First-principles data

Compound, Space group, Case, Method, Remark, a_iso(⁹¹Zr) [MHz]
HfZrO4, Pc, "Ga on Hf's site next to Ti on Hf's site, polar orthorhombic phase, Hf and Zr in alternate (001) planes, charge 0, spin 1/2, about C1 symmetry, nucleus: Zr with 7 O at 2.03 to 2.29 Å, 3.53 Å from the atom with the most spin", DD-PBE0 on HSE06 geometries, "hardly checked against measurements for such a metal; a lower, rearranged state exists; the isotropic part is numerically unsure by about 3 MHz; the isotropic part lacks core polarization", 4.71
monoclinic ZrO2, P21/c, "Ca on Zr's site, charge -1, spin 1/2, about C1 symmetry, nucleus: Zr with 7 O at 2.04 to 2.24 Å, 2.12 Å from the atom with the most spin", HSE06, this charge is never the stable one; the isotropic part is numerically unsure by about 3 MHz; the isotropic part lacks core polarization, 12.2